Computed values

1. one P atom filling a monovacancy 2.2 Å beneath the Ti(0001) surface: rev-vdW-DF2 (remark: this method missed its lab check on pure metals; magnetic, but relaxed without spin; run without spin, though it may be magnetic) substitution energy (P taken from gaseous PH3 minus 3/2 H2, Ti returned to solid Ti) -2.21 eV, segregation energy (from the like site 4.5 Å deep, negative if this site is favored) 0.23 eV
2. CH₃CH₂CH₂* → CH₃CHCH₂* + H* on Mo(321): RPBE//rev-vdW-DF2 activation barrier from the adsorbed reactant 0.18 eV
3. α-alumina, Ru_Al center, N↑ − N↓ equivalent to 3 μB at q = +2 and 2 μB at q = +1: HISS (remark: such values missed their lab check) vertical emission energy if radiative (electron capture at charge +2) 6.67 eV, vertical photoionization energy (electron release from charge +1) 8.84 eV, vertical emission energy if radiative (hole capture at charge +1) 0.60 eV, vertical photoionization energy (hole release from charge +2) 2.77 eV
4. the reaction CHCHCCO* → CHCHC* + CO* on Ru(10-15): harmonic transition-state theory on r²SCAN+rVV10//rev-vdW-DF2 (remark: the same calculation in rev-vdW-DF2 missed its lab check on barriers) log10 of the forward rate constant in s⁻¹ (200 °C) 6.7, log10 of the forward rate constant in s⁻¹ (300 °C) 8.0, log10 of the forward rate constant in s⁻¹ (400 °C) 8.9, log10 of the backward rate constant in s⁻¹ (300 °C, per site at unit coverages) -2.3